Sn4Ge4SeS7 (P1); rev-vdW-DF2; energy of mixing ΔE<sub>mix</sub> (reference states: SnGeS<sub>2</sub> and SnGeSe<sub>2</sub>, both in space group P21/c) 2.065 meV/atom
Ge1 S1 Se1 Sn1 (Pc, #7); MACE-MPA-0 (machine-learned potential) (remark: doubtful: it includes the strain energy of another functional's geometry); energy of mixing ΔE<sub>mix</sub> (reference states: SnGeS<sub>2</sub> and SnGeSe<sub>2</sub>, both in space group P21/c) 7.406 meV/atom